We ran HISS on an O vacancy with added Se near the interface of amorphous Al2O3 on amorphous InGaZnO4 (0.2 Å into the amorphous InGaZnO4 from interface 1) (remark: one site in one model; the glass itself may hold the carrier; its depth differs with its charge; the same calculation in HSE06 missed its lab check) and found that its defect level (+2/0) above EV of a-InGaZnO₄ is 2.88 eV.
When defect complex of C_O and H near the interface of amorphous HfO₂ on amorphous InGaZnO₄ (d_int = 0.9 Å (in a-InGaZnO₄, from interface #1)) is calculated with HISS (remark: one site in one model; one charge is only metastable; the glass itself may hold the carrier; includes a wider rearrangement of the stack; the same calculation in HSE06 missed its lab check), the defect level (+1/0) above EV of a-InGaZnO₄ is 4.31 eV.
We ran DFT-HSE06 on C_O+F near the a-SiO₂/a-InGaZnO₄ interface (model 2) (d_int = 3.7 Å (in a-InGaZnO₄, from interface #1)) (remark: one site in one model; a metastable level; the glass itself may hold the carrier; includes a wider rearrangement of the stack; an unsure charge correction; this method missed its lab check) and found that its defect level (+4/+3) above EV of a-InGaZnO₄ is 0.65 eV.